Li2PNO2 (Cmc21), +1% biaxial strain in the (010) plane
functional: revPBE+D3(BJ)
calculated band gap: 5.94 eV

tetragonal ordered CdS0.5Se0.5 (No. 115)
functional: PBE+D3(BJ)
volume: 26.9 Å³ per atom

trigonal InBNP (No. 156), -1.6% (0001) biaxial strain
functional: hybrid DFT (HSE06)
calculated band gap: 0.65 eV

trigonal TiAsCl (No. 156), +1% (0001) biaxial strain
functional: PBE+D3(BJ)
remark: without LO-TO splitting
top optical phonon: 318 cm⁻¹